At the HSE06 ΔSCF on r²SCAN+rVV10 geometries level, a C atom (in a molecule with no bond to the surface; bonded to 2 H, N and C; one of 2 alike) of intact adsorbed SiMe3(NEt2) on a-SiO2 functionalized with OH at 4.1 groups/nm² (adsorbed at an areal density of 0.69/nm²) (remark: not checked against measurements; one small patch, and a learned potential made the glass; the surface is metastable, as it has a lower form; at best metastable, as a reacted form is lower) shows a core-level C 1s binding-energy shift (relative to C bonded to 2 H, N and C in gaseous SiMe3(NEt2)) of 0.40 eV.

According to r²SCAN+rVV10, a surface Mo atom (bonded to O and 10 Mo, and to Cl of the adsorbate; 1.1 Å below the adsorbate-free surface's top heavy atom; one of 4 alike) beside reacted Cl2 (split into 2 × Cl (on Mo)) on Mo(110)-(2×1) with 0.5 ML of O in threefold hollow sites (adsorbed at an areal density of 0.89/nm²) (remark: other products may be lower) has a d_Mo-O of 2.07 angstrom, a shortest Mo–Mo bond length of 2.57 angstrom, a d_max(Mo–Mo) of 3.25 angstrom and a substrate–adsorbate bond distance d(Mo–Cl) of 2.65 angstrom.

According to DD-r²SCAN, the Al–H complex (Al_Si–H_i) in Si (lowest formation energy configuration for each q) has a relaxation volume in charge state 0 of 12.1 Å^3, a min. slope of formation energy vs. (001) biaxial tensile strain across orientational variants of the defect, charge 0 of -99 meV/%, a largest (most positive or least negative) strain derivative of the formation energy among defect orientations, (001) biaxial tension, q = 0 of -86 meV/%, a dE_f/dε for uniaxial stress ∥ [110] (ε > 0 in tension, q = 0, min. over orientations) of -53 meV/% and a rate of change of the formation energy with uniaxial-stress tensile strain along [110], q = 0, highest value over orientations of -37 meV/%.

According to HSE06 on r²SCAN geometries, an O atom (bonded to 1 In, 2 Ga and 1 Zn; 3.04 Å from the defect) at interstitial H (charge -1; as a hydroxyl; nearest metals Zn at 2.5 Å, Zn at 2.6 Å, In at 2.6 Å, In at 2.8 Å and Ga at 2.9 Å) in InGaZnO4 (amorphous) (remark: such values missed their lab check; a learned potential made the glass; metals trap two of the electrons, and in HSE06 such forms are almost never as stable as charge +1; includes a lasting rearrangement of the glass) has a ¹⁷O QCC (C_Q) of 2.84 MHz.

At the PBE0-D3(BJ) on r²SCAN+rVV10 geometries level, the reaction Si-O + NH3 → Si-NH2 + H-O of one molecule with one Si-O bond in amorphous SiO2 with one OH group to six Si (modelled as Si36O75H6) (at one 1.64 Å bond picked for a low transition state, with the attacked Si bonded to 4 O, and the leaving O to 2 Si at an angle of 120° to the bond) (remark: the same calculation in r2SCAN+rVV10 missed its lab check on reaction energies; the glass is a bond-switching model) shows a ΔE_r with respect to the isolated gas molecule and the empty glass host (exothermic if < 0) of -0.03 eV.

According to GGA-PBEsol, Cd grain boundary diffusion along the Σ9 (221)[1-10] symmetric tilt boundary in fcc Cu (remark: the same calculation in r2SCAN missed its lab check) has a Cd_Cu–V_Cu pair migration barrier along [1-10] of 0.79 eV, a Cd_Cu–V_Cu pair migration barrier along [11-4] of 1.31 eV and an E_m of the Cd interstitial/interstitialcy along [1-10] of 0.55 eV.

At the scalar-relativistic r²SCAN level, the Br–Sn pair (neutral atoms, isolated) (projectile: Br, target: Sn at rest, energy: lab frame, scattering: classical, potential: repulsive part, state: lowest found) (remark: not checked against measurements) shows a nuclear stopping power per unit atomic number density at 167 eV of 400 eV Å², a nuclear stopping power per unit atomic number density at 502 eV of 754 eV Å², a nuclear stopping power per unit atomic number density at 1673 eV of 1410 eV Å² and a nuclear stopping power per unit atomic number density at 5019 eV of 2200 eV Å².

According to ωB97X-D3(BJ), gaseous FeO2⁻ (sextet, anion of: iron dioxide) (remark: a ground state's spin is unsure) has a ZPVE of 0.113 eV.

According to ωB97M-V//r²SCAN+rVV10, the CF adsorption complex on OH-covered amorphous HfO2, with 6.7 OH groups/nm² (coverage 0.84 per nm², reacted: split into CO (with O from the surface, on Hf) and F (on Hf), 1 C-F bond opened) (remark: not checked against measurements; one small patch, and a learned potential made the glass; other products may be lower) has a reactive adsorption energy relative to the gas-phase molecule (negative = exothermic) of -2.90 eV.

At the r²SCAN+rVV10 level, a free-standing (0001) film of 6 cation layers cut from layered hexagonal (P63/mmc) GaN (bare slab, Miller indices for a 3.3 × 3.3 × 4.7 Å cell) (remark: not checked against measurements) shows a ⟨q_Bader⟩ of cations in cation layer 1 (surface layer = 1, average of both faces) of 1.62 e, a ⟨q_Bader⟩ of cations in cation layer 2 (surface layer = 1, average of both faces) of 1.67 e and a ⟨q_Bader⟩ of cations in cation layer 3 (surface layer = 1, average of both faces) of 1.67 e.

According to RPBE//rev-vdW-DF2, c-[C(C(C)(CH3))CHCHC(CH2)CHCH]* + O* → c-[C(C(C)(CH3))CHCHC(CH)CHCH]* + OH* on Ru(10-11) has an activation energy relative to the separately adsorbed reactants of 1.39 eV.

According to CCSD(T)//ωB97X-D3(BJ), the gas-phase dissociative electron attachment e⁻ + LaCl2(NHMe) → LaCl2 + NHMe⁻ (remark: not checked against measurements) has an E_th (thermochemical, 0 K) of 3.54 eV.